LAK + Boltzmann transport with a constant relaxation time run on YAg₂ in I4/mmm, structure optimized with r2SCAN (remark: the same calculation in r2SCAN missed its lab check on Hall coefficients for a constant mean free path) finished: ordinary Hall effect (OHE) coefficient in a weak a-axis magnetic field at 295 K (negative for electrons) = -3.27 ×10⁻¹⁰ m³/C, ordinary Hall coefficient R0 in the low-field limit (T = 295 K, H ∥ c, negative for electrons) = 1.26 ×10⁻¹⁰ m³/C, orientationally averaged weak-field ordinary Hall coefficient at 295 K = -1.76 ×10⁻¹⁰ m³/C
optB88-vdW//r2SCAN+rVV10 run on amorphous Ta2O5 with 4.7 OH per nm², reaction C5H13O2Si* + H2 → C5H14O2Si + H* at a full inhibitor layer of trimethoxy(propyl)silane (bound by Si(nPr)(OMe)3 + H* → SiC5H13O2* + CH4O; 1.6 per nm²), 1.27 nm² cell (remark: r2SCAN+rVV10 missed its lab check on layers' densities and losses; one patch of a glass that a learned potential made; the slab has a lower form) finished: activation barrier from the adsorbed state = 2.46 eV, apparent barrier (transition state vs. separated reactants) = 2.37 eV, reaction energy from the separated reactants to the adsorbed products = 1.31 eV, reaction energy to the fully separated products, referenced to the separated reactants = 2.73 eV, energy required to desorb the gaseous product = 1.42 eV
r2SCAN on r2SCAN+rVV10 geometries run on gaseous trimethoxy(propyl)silane (Si(nPr)(OMe)3), C atom (bonded to 2 H and 2 C), single molecule in vacuum finished: ground-state Bader charge of C = 0.07 e, final-state partial charge on C from Bader analysis, including the charge of the core hole = -1.05 e
DFT-r2SCAN run on cubic BN, Li in an interstitial position, charge state +1 finished: diagonal element of the isotropic on-site force-constant matrix of Li = 28.8 eV/Å²